r²SCAN gives Mg<sub>2</sub>Pb<sub>3</sub>Se<sub>3</sub>TeS in #44 an E<sub>f</sub> of -0.86 eV atom⁻¹.
SOGGA predicts that Ag<sub>6</sub>InAl in #148 (remark: doubtful: it includes the strain energy of another functional's geometry) has an E<sub>f</sub> of -0.01 eV atom⁻¹.
MACE-MPA-0 (machine-learned potential) predicts that CdZn<sub>3</sub>Se<sub>2</sub>Te<sub>2</sub> in #8 has an E<sub>f</sub> of -0.58 eV atom⁻¹.
PBEsol predicts that CoNi<sub>2</sub>Al<sub>4</sub> in #12 has an E<sub>f</sub> of -0.51 eV atom⁻¹.
PBEsol predicts that Zr2Co2Sn in P4/mbm has an E<sub>f</sub> of -0.48 eV atom⁻¹.
SCAN gives Ti<sub>6</sub>Pt<sub>7</sub>Al<sub>16</sub> in #225 (remark: doubtful: it includes the strain energy of another functional's geometry) an E<sub>f</sub> of -1.06 eV atom⁻¹.
r²SCAN predicts that Ca<sub>3</sub>Zn<sub>2</sub>Ga in #164 has an E<sub>f</sub> of -0.32 eV atom⁻¹.
PBEsol gives AgCu<sub>2</sub>PS<sub>4</sub> in #31 an E<sub>f</sub> of -0.29 eV atom⁻¹.
BEEF-vdW gives V<sub>2</sub>Co<sub>5</sub>Ni in #139 (remark: doubtful: it includes the strain energy of another functional's geometry) an E<sub>f</sub> of -0.14 eV atom⁻¹.
Experimentally, ZnN6 (phase not stated) has a formation enthalpy of 52 kcal/mol (298.15 K). LAK predicts that ZnN<sub>6</sub> in #5 (remark: doubtful: it includes the strain energy of another functional's geometry) has an E<sub>f</sub> of 0.32 eV atom⁻¹.
PBEsol gives TiNb<sub>3</sub>Al<sub>8</sub> in #8 an E<sub>f</sub> of -0.37 eV atom⁻¹.
BLYP predicts that V<sub>4</sub>Cr<sub>3</sub> in #8 (remark: doubtful: it includes the strain energy of another functional's geometry) has an E<sub>f</sub> of -0.01 eV atom⁻¹.
PBEsol gives Sc<sub>2</sub>PAs in #166 an E<sub>f</sub> of -1.49 eV atom⁻¹.
r²SCAN predicts that Sc4Ni6Sn3Ge in Pm has an E<sub>f</sub> of -0.62 eV atom⁻¹.
PET-OMat-S (machine-learned potential) predicts that Ti2TaGe2 in P4/mbm has an E<sub>f</sub> of -0.60 eV atom⁻¹.
LDA gives SrCa<sub>4</sub>Bi<sub>2</sub>O<sub>2</sub> in #25 (remark: doubtful: it includes the strain energy of another functional's geometry) an E<sub>f</sub> of -1.95 eV atom⁻¹.